Calculated properties

monoclinic Cd2Sn2As2BiSb (C2), +2.4% uniaxial strain along [100]
functional: HSE
strain energy: 2.863 meV/atom
uniaxial stress (+ tensile, − compressive): 1.185 GPa

cubic Li2O (Fm-3m), +2.4% biaxial strain in the (110) plane
functional: r2SCAN+D3(BJ)-ATM
strain energy: 5.739 meV/atom
mean in-plane normal stress in the tension-positive convention: 4.689 GPa

triclinic AgTeO (P1), -3% biaxial strain in the (001) plane, other dimensions held
functional: GGA-PBEsol
strain energy: 12.16 meV/atom
mean in-plane normal stress in the tension-positive convention: -3.597 GPa

cotunnite HfO2 (Pnma), +1.2% biaxial strain in the (001) plane
functional: MS-B86bl
strain energy: 3.364 meV/atom
mean in-plane normal stress in the tension-positive convention: 4.784 GPa

AlSb, +2% biaxial strain in the (111) plane, other dimensions held
functional: PET-OMat-S+D3(BJ) (machine-learned potential)
strain energy: 9.270 meV/atom
mean in-plane normal stress in the tension-positive convention: 2.435 GPa

MgAl2O4 spinel, +2.4% uniaxial strain along [111], other dimensions held
functional: GGA-PBEsol
strain energy: 6.323 meV/atom
uniaxial stress (+ tensile, − compressive): 8.758 GPa

orthorhombic Y2S2Se (Immm), +2.25% shear strain between [010] and [100]
functional: r²SCAN
strain energy: 1.259 meV/atom
σ_shear: 0.650 GPa

InGa2Al3As4Sb2 (Cm), -1.5% uniaxial strain along [100]
functional: r²SCAN
strain energy: 1.760 meV/atom
uniaxial stress (+ tensile, − compressive): -1.454 GPa

HgZnSSe (R3m), -1% biaxial strain in the (0001) plane
functional: DFT-LDA
strain energy: 1.524 meV/atom
mean in-plane normal stress in the tension-positive convention: -1.058 GPa

monoclinic In2AlGaP3As (Cm), +1% biaxial strain in the (010) plane, other dimensions held
functional: r²SCAN
strain energy: 2.608 meV/atom
mean in-plane normal stress in the tension-positive convention: 1.736 GPa

tetragonal Cd3SnSe4 (I-42m), -2% uniaxial strain along [100]
functional: GGA-PBEsol
strain energy: 0.582 meV/atom
uniaxial stress (+ tensile, − compressive): -0.293 GPa

monoclinic SrTa2S5O (Cm), -1% uniaxial strain along [001]
functional: GGA-PBEsol
strain energy: 0.195 meV/atom
uniaxial stress (+ tensile, − compressive): -0.260 GPa

trigonal AlB7N8 (P3m1), +1% biaxial strain in the (0001) plane, other dimensions held
functional: GFN1-xTB (tight binding)
strain energy: 3.434 meV/atom
mean in-plane normal stress in the tension-positive convention: 8.217 GPa

tetragonal Na2Bi2O2SSe (P4mm), -0.75% uniaxial strain along [001]
functional: r2SCAN+D4
strain energy: 0.258 meV/atom
uniaxial stress (+ tensile, − compressive): -0.578 GPa

trigonal HfZr2SiC4 (P3m1), -1.5% biaxial strain in the (11-20) plane
functional: DFT-LDA
strain energy: 5.187 meV/atom
mean in-plane normal stress in the tension-positive convention: -3.727 GPa

CuSn4 (Ccce), +2% uniaxial strain along [010]
functional: HSE
remark: doubtful
strain energy: 3.078 meV/atom

MgPbSn2Te4 (P2/m), +4.5% biaxial strain in the (001) plane, other dimensions held
functional: PET-MAD-S 1.6 (machine-learned potential)
strain energy: 33.64 meV/atom
mean in-plane normal stress in the tension-positive convention: 3.456 GPa

Ca2Co2BSi (Immm), -2% biaxial strain in the (100) plane
functional: HSE
remark: doubtful
strain energy: 7.665 meV/atom

tetragonal GaAl4P5 (I-4), -1.6% biaxial strain in the (001) plane
functional: GGA-PBEsol
strain energy: 4.409 meV/atom
mean in-plane normal stress in the tension-positive convention: -2.164 GPa

trigonal Ga2BP3 (P3m1), +2.4% uniaxial strain along [0001]
functional: r²SCAN
strain energy: 7.080 meV/atom
uniaxial stress (+ tensile, − compressive): 5.387 GPa

rhombohedral Ba2SSe (R-3m), -0.8% uniaxial strain along [0001]
functional: r²SCAN
strain energy: 0.362 meV/atom
uniaxial stress (+ tensile, − compressive): -0.365 GPa

trigonal HfPt3S8 (P-3m1), +3% biaxial strain in the (0001) plane
functional: r2SCAN+D3(BJ)
strain energy: 22.49 meV/atom
mean in-plane normal stress in the tension-positive convention: 6.103 GPa

hexagonal LaAuSn (P6_3mc), -1% biaxial strain in the (0001) plane
functional: r²SCAN
strain energy: 2.259 meV/atom
mean in-plane normal stress in the tension-positive convention: -1.332 GPa

monoclinic Rb2OsO2F4 (C2/m), +0.75% shear strain between [010] and [100]
functional: r2SCAN-L
strain energy: 0.056 meV/atom
σ_shear: 0.131 GPa

rhombohedral La3FeBi (R3m), -1% biaxial strain in the (0001) plane
functional: MACE-MPA-0 (machine-learned potential)
strain energy: 1.807 meV/atom
mean in-plane normal stress in the tension-positive convention: -0.980 GPa

monoclinic SiSSe (C2/m), -3% biaxial strain in the (001) plane
functional: rVV10
strain energy: 11.33 meV/atom
mean in-plane normal stress in the tension-positive convention: -2.444 GPa

post-perovskite MgSiO3, +1% uniaxial strain along [010]
functional: PET-OMat-S+D3(BJ) (machine-learned potential)
strain energy: 1.010 meV/atom
uniaxial stress (+ tensile, − compressive): 3.905 GPa

hexagonal RbBrF2 (P6_3/mmc), +0.75% shear strain between [0001] and [1-100]
functional: PET-OMat-S (machine-learned potential)
strain energy: -0.002 meV/atom
σ_shear: -0.007 GPa

trigonal Ni2In3 (P-3m1), +0.8% uniaxial strain along [11-20]
functional: MACE-MPA-0 (machine-learned potential)
strain energy: 0.384 meV/atom
uniaxial stress (+ tensile, − compressive): 0.843 GPa

rhombohedral InGaNAs (R3m), -3% biaxial strain in the (0001) plane, other dimensions held
functional: r²SCAN
strain energy: 23.31 meV/atom
mean in-plane normal stress in the tension-positive convention: -6.995 GPa

rhombohedral SrNiF6 (R-3m), -3% biaxial strain in the (11-20) plane
functional: r²SCAN
strain energy: 10.07 meV/atom
mean in-plane normal stress in the tension-positive convention: -4.849 GPa

orthorhombic ScMoN3 (Ama2), +1.5% biaxial strain in the (100) plane
functional: r²SCAN
strain energy: 3.313 meV/atom
mean in-plane normal stress in the tension-positive convention: 2.571 GPa